According to rev-vdW-DF2, CH3CHI adsorbed on Ir(111) precovered with 1.9 (Cp) per nm² (1.61 nm² cell) (remark: the layer has a lower arrangement that the search missed) has a nearest-neighbour C_ads–Ir_surf distance of 2.04 Å, a nearest-neighbour I_ads–Ir_surf distance of 2.73 Å, a d(C–H) in the adsorbate of 1.10 Å, a carbon–carbon bond length in the adsorbate of 1.51 Å and a d(C–I) in the adsorbate of 2.31 Å.